Computed values

| Formula | Symmetry | Case | expt. | Theory | Remark | Result |
|---|---|---|---|---|---|---|
| ordered Hf0.5Zr0.5O2 | Pc | Sc at the Hf position, chemically ordered alloy | - | PBE0 | the host may rearrange around Sc_Hf(+1) | transition level above valence band (+1/0) 0.88 eV |
| cubic Y2O3 | Ia-3 | Sn at the Y position, at (0, 0, 0) on Wyckoff site 8a, growth optimized to form this defect | - | r²SCAN with HSE06 band edges | - | formation energy with Fermi level in mid gap 0.26 eV |
| Th7Rh3 | P63mc | - | formation enthalpy -757.3 kJ/mol (hexagonal, 298 K) | r²SCAN | - | formation energy -0.61 eV/atom |
| MgGeF6 | R-3 | (01-12) slab, top layer F, then 2 F | - | r²SCAN | - | outer atoms move out from slab middle (F) 0.06 Å |
| Pd-Pt-Ag compound Pd3Pt2Ag | P4/mmm | (101) slab, top layer PdPt, then PdAg | - | r²SCAN | - | tensile surface stress averaged over directions 1.8 N/m |
| Si | - | interstitial Cr diffusion, diamond-cubic, q=+1, unpaired electrons: 5 | - | RPA+ on HSE06's orbitals | - | migration barrier (in all three dimensions) 0.76 eV |
| scandium rhodium boride ScRh3B | Pm-3m | neutral B vacancy, B-rich | - | r²SCAN | - | unrelaxed formation energy 1.71 eV; change of net moment 0.0 μB |
| SrNiC2O6 | R-3 | - | - | r²SCAN+U | - | nearest neighbours (C–O) 1.29 Å; nearest neighbours (Ni–O) 2.07 Å; nearest neighbours (Sr–O) 2.53 Å |
| CaCoN3 | C2/m | (001) surface, ending in N over N | - | r²SCAN | - | moment within spheres of topmost atoms (Co) 1.18 μB |
| Er-Hg compound ErHg3 | P63/mmc | (10-10) slab, top layer 2 Hg, then ErHg | - | r²SCAN | - | outer atoms move out from slab middle (Hg) -0.03 Å |
| indium gallium zinc oxide InGaZnO4 | P2/m | W at the In position, chemically ordered alloy | - | r²SCAN | W_In(+3) may not be converged | transition level above valence band (+3/+2) 1.22 eV |
| PdGeS3 | Cmc21 | - | - | r²SCAN+rVV10 | - | layer thickness between outermost nuclei 8.39 Å; layer spacing in the crystal 10.36 Å; shortest contact between layers 3.64 Å |
| magnesium copper arsenide MgCuAs | P4/nmm | Ni at the Mg position | - | r²SCAN with HSE06 band edges | - | transition level above valence band (0/-1) 0.10 eV; transition level below conduction band (0/-1) 0.13 eV; transition level above valence band (-1/-2) 0.10 eV; transition level below conduction band (-1/-2) 0.12 eV |
| zinc-blende GaAs | - | Te at the As position next to an As-on-Ga antisite defect | - | HSE06 | shallow levels aren't counted | highest stable charge 1 e; lowest stable charge 0 e |
| Bi3SbTe6 | R-3m | - | - | r²SCAN+rVV10 with HSE06 band edges | - | p type limit above valence band -0.26 eV; n type limit below conduction band 0.00 eV |
| calcium tungsten oxide Ca3WO6 | R-3 | N at the O position, 18f site, fractional coordinates 0.03, 0.18, 0.9 | - | r²SCAN with HSE06 band edges | - | transition level above valence band (0/-1) 1.93 eV; transition level below conduction band (0/-1) 2.94 eV |
| CuVO3 | Im-3 | (211) surface, ending in O over O and Cu2V2O2 | - | r²SCAN | - | work function 5.18 eV |
| CsCl-type AuSc | - | neutral Sc vacancy, Sc-rich | - | r²SCAN | - | formation energy 1.80 eV |
| Sr-Cu-Ga compound SrCu2Ga | R-3m | (10-11) slab, top layer half a plane of Ga, then Cu | - | r²SCAN | - | work function 3.81 eV |
| Zr3AlC | Cmcm | (010) surface, ending in half a plane of Al over 2 Zr | - | r²SCAN | - | tensile surface stress averaged over directions 2.2 N/m |
| chalcopyrite ZnGeP2 | - | O at the P position, in the growth regime where the defect forms most readily | - | r²SCAN with HSE06 band edges | - | formation energy with Fermi level in mid gap 2.06 eV |
| C6H6AgNO3S | P21/c | F on O's site, site 4e at 0.11 0.5 0.76 | - | r²SCAN+rVV10 with HSE06 band edges | - | transition level above valence band (0/-1) 2.10 eV; transition level below conduction band (0/-1) 2.13 eV |
| weberite-type NbGd3O7 | Cmcm | (110) slab, top layer half a plane of O, then 3 O, from the bulk band edges | - | r²SCAN | - | ionization potential 6.80 eV |
| calcium zinc oxide Ca2ZnO3 | Cmc21 | hole self-trapping | - | r²SCAN | - | trapping energy 0.57 eV; level above valence band 1.32 eV; distortion energy 0.75 eV |